reaction Cu(dmap)* → Cu* + dmap* on Al/Cu-terminated η2-CuAl(001) (axes b < c < a), dmap: 1-dimethylamino-2-propoxide; rev-vdW-DF2 (remark: the surface itself rearranges; DFT didn't follow the whole path); Cu-N bond length in the transition state (breaking bond): 2.79 angstrom; TS imaginary mode frequency with a frozen slab (absolute value): 43 cm-1; Q_ads^TS (Bader, net): -1.65 e; change in forward activation energy on including zero-point energy: -0.03 eV